DFT results

When CuInSnSe<sub>4</sub> in Imma, no. 74 is calculated with DFT-r2SCAN, the net magnetization is 0.00 Bohr magnetons per atom. When AuPb<sub>3</sub> in I-42m, no. 121 is calculated with DFT-PBEsol, the net magnetization is 0.00 Bohr magnetons per atom. When Y<sub>5</sub>Au<sub>2</sub>Si<sub>2</sub> in Cmce, no. 64 is calculated with DFT-r2SCAN, the net magnetization is 0.00 Bohr magnetons per atom. We ran r2SCAN+rVV10 on Pr<sub>3</sub>SnTe<sub>2</sub> in C2/c, no. 15 (remark: 4f moments left out) and found that its net magnetization is 0.00 Bohr magnetons per atom. When ZrVO4 in P2/c is calculated with DFT-r2SCAN (remark: the magnetic order is undecided), the net magnetization is 0.17 Bohr magnetons per atom. We ran DFT-r2SCAN on CuHg<sub>2</sub>Se<sub>3</sub> in Cc, no. 9 and found that its net magnetization is 0.00 Bohr magnetons per atom. When Mg<sub>3</sub>Ga<sub>2</sub>P<sub>4</sub> in C2/c, no. 15 is calculated with r2SCAN+rVV10, the net magnetization is 0.00 Bohr magnetons per atom. When lutetium oxide fluoride (LuOF) in P2<sub>1</sub>/c, no. 14 is calculated with r2SCAN+rVV10, the net magnetization is 0.00 Bohr magnetons per atom. When Ca<sub>2</sub>MgAs<sub>2</sub> in Cmc2<sub>1</sub>, no. 36 is calculated with r2SCAN+rVV10, the net magnetization is 0.00 Bohr magnetons per atom. When KGaSb<sub>4</sub> in Pnma, no. 62 is calculated with r2SCAN+rVV10, the net magnetization is 0.00 Bohr magnetons per atom. When CsCuAu2S2 in C2/m is calculated with DFT-HSE06, the net magnetization is 0.00 Bohr magnetons per atom. When La<sub>6</sub>Pd<sub>13</sub>Zn<sub>4</sub> in Im-3m, no. 229 is calculated with DFT-r2SCAN, the net magnetization is 0.00 Bohr magnetons per atom. We ran DFT-r2SCAN on GaSiP in R3m, no. 160 and found that its net magnetization is 0.00 Bohr magnetons per atom. We ran DFT-r2SCAN on La2MgSnO6 in P21/c and found that its net magnetization is 0.00 Bohr magnetons per atom. When NaAg3O2 in Ibam is calculated with DFT-HSE06, the net magnetization is 0.00 Bohr magnetons per atom. We ran DFT-HSE06 on Nd<sub>2</sub>MgSnO<sub>6</sub> in P2<sub>1</sub>/c, no. 14 (remark: 4f moments left out) and found that its net magnetization is 0.00 Bohr magnetons per atom.